| compound | space group | case | theory | result |
|---|---|---|---|---|
| Pt2Pd3 | I4/mmm | +0.5% biaxial strain in the (110) plane | DFT-PBEsol | density of states within about 0.2 eV of the Fermi level 1.908 states/eV per atom; energy relative to the unstrained cell 0.457 meV/atom; mean in-plane stress, positive in tension 0.952 GPa |
| Ti2SiGe | Cmmm, orthorhombic | - | DFT-HSE06 | density of states within about 0.2 eV of the Fermi level 0.414 states/eV per atom; mean Fermi velocity 4.152 10⁵ m/s |
| CdO | Fm-3m, cubic | -2.4% axial strain in the [001] direction | r2SCAN-L | density of states within about 0.2 eV of the Fermi level 0.142 states/eV per atom; energy relative to the unstrained cell 3.723 meV/atom; uniaxial stress, positive in tension -3.791 GPa |
| Ti3C | Cmcm, orthorhombic | - | vdW-DF-cx | density of states within about 0.2 eV of the Fermi level 0.902 states/eV per atom |
| omega-phase Nb | - | -1.5% axial strain in the [1-100] direction | WC | density of states within about 0.2 eV of the Fermi level 0.934 states/eV per atom; mean Fermi velocity 4.448 10⁵ m/s; energy relative to the unstrained cell 2.136 meV/atom; uniaxial stress, positive in tension -2.567 GPa |
| La2LiZnSi2 | P-6m2, hexagonal | - | DFT-PBEsol | density of states within about 0.2 eV of the Fermi level 0.541 states/eV per atom; shear modulus (Hill average) 44.97 GPa; Young's modulus (Hill average) 111.0 GPa; elastic constant C11 146.1 GPa; elastic constant C12 28.94 GPa; elastic constant C13 52.02 GPa |
| V3Al | P4/mmm, tetragonal | -1.6% biaxial strain parallel to (100) | LAK | density of states within about 0.2 eV of the Fermi level 0.711 states/eV per atom; mean Fermi velocity 2.903 10⁵ m/s |
| W3CuAl2 | P2/m, monoclinic | at the lattice parameters of Ti3CuAl2 | DFT-HSE06 | density of states within about 0.2 eV of the Fermi level 0.451 states/eV per atom |
| Ti3Mn | Immm | - | HSEsol | density of states within about 0.2 eV of the Fermi level 0.445 states/eV per atom; mean Fermi velocity 4.382 10⁵ m/s |
| HfMo2N | Cmmm, orthorhombic | - | BLYP | density of states within about 0.2 eV of the Fermi level 0.838 states/eV per atom; mean Fermi velocity 3.325 10⁵ m/s |
| Ti2AgZn | I4/mmm | - | WC | density of states within about 0.2 eV of the Fermi level 1.166 states/eV per atom; mean Fermi velocity 3.658 10⁵ m/s |
| Rh2CoAl3 | P4/mmm, tetragonal | - | MS0 | density of states within about 0.2 eV of the Fermi level 0.222 states/eV per atom; spin polarisation near the Fermi level 38.04 %; largest spin moment on one atom 0.800 μB |
| TiCr5 | C2/m, monoclinic | - | HISS | density of states within about 0.2 eV of the Fermi level 0.416 states/eV per atom |
| TiGaSi | Cmcm, orthorhombic | -0.8% axial strain in the [010] direction | r2SCAN+SOC | density of states within about 0.2 eV of the Fermi level 0.480 states/eV per atom; energy relative to the unstrained cell 0.485 meV/atom; uniaxial stress, positive in tension -1.278 GPa |
| SrPbCu2P2 | P-3m1 | on the lattice of SrPbCu2As2 | MN12-SX | density of states within about 0.2 eV of the Fermi level 0.067 states/eV per atom |
| CdCuTeF | P4/nmm, tetragonal | - | PBEsol+D3(BJ) | density of states within about 0.2 eV of the Fermi level 0.247 states/eV per atom |